[SevenNet-0 (machine-learned potential)] monoclinic SnGe4S2Te3 (Cm) (remark: doubtful: it relaxed to a cell whose proportions differ from the given one's by over 8%): bulk modulus = 29 GPa
[r²SCAN] CuCNS (P63mc), +5.4% shear strain between [0001] and [1-100]: static permittivity = 5.3
[PBEsol] rhombohedral SrBaSTe (R3m): bulk modulus = 40 GPa
[PBEsol] tetragonal NiRh2YB (P4/mmm), +2% uniaxial strain parallel to [100]: volume = 13.8 Å³ per atom
[PET-OMat-S (machine-learned potential)] trigonal Pd2NbP2 (P-3m1): elastic constant C44 = 64.50 GPa, Poisson's ratio (Hill average) = 0.349, longitudinal speed of sound in a polycrystal = 5.472 km/s, transverse speed of sound in a polycrystal = 2.637 km/s, elastic Debye temperature = 350.4 K
[HSE06] rock-salt ZrC (Fm-3m), -2% uniaxial strain along [111] (remark: without LO-TO splitting): top optical phonon = 429 cm⁻¹ [experimental value: unstrained ZrC (Fm-3m): zone-centre TO phonon 13 THz, or 434 cm⁻¹ (zone-centre optical mode, TO and LO not distinguished)]
[HSE06] rhombohedral LiKSe6At2 (R3): lowest optical phonon at the zone centre (negative if imaginary) = -53.33 cm⁻¹
[HSE12s+SOC] cubic Ag3PdN (Pm-3m): volume = 15.4 Å³ per atom
[PBEsol] Ni4Sn5Ge3 (P-43m), +1.6% uniaxial strain along [001]: lowest optical phonon at the zone centre (negative if imaginary) = 55.75 cm⁻¹
[PBEsol] Bi4SSe5 (C2/m) (remark: doubtful: the gap is so narrow that the bands may be crossed or inverted): computed band gap = 0.11 eV
[r²SCAN] rhombohedral NiTiSi4 (R-3m): lattice constant a = 3.657 Å, lattice constant c = 22.70 Å, density = 4.147 g/cm³, mean distance to the nearest neighbour = 2.354 Å
[r²SCAN+rVV10] monoclinic TlPtF6 (C2/m): lowest optical phonon at the zone centre (negative if imaginary) = -74.04 cm⁻¹